Calculated properties

PtNiSi (platinum nickel silicide) [I4̄m2, no. 119] was studied in GGA-PBE (remark: doubtful: it includes the strain energy of another functional's geometry), where its formation energy equals -0.54 eV per atom.
Within GGA-PBEsol, MgZn₅S₂Se₃Te [Pm, no. 6] is found to have a volume of 22.8 Å³ per atom.
A neutral B monovacancy (VB) in BAl₅N₆ [R3, no. 146] (supercell of 48 atoms) was studied in GGA-PBE, where its theoretical widest gap near the Fermi level equals 3.621 eV and its theoretical gap between filled and empty levels equals 0.579 eV.
BaAgNiP₂ (barium silver nickel phosphide) [I4̄m2, no. 119] was studied in LDA, where its density of states within about 0.2 eV of the Fermi level equals 0.625 states/eV per atom, its shear modulus (Hill average) equals 34.44 GPa, its Young's modulus (Hill average) equals 88.58 GPa, its elastic constant C11 equals 151.1 GPa, its elastic constant C12 equals 58.22 GPa and its elastic constant C13 equals 60.47 GPa.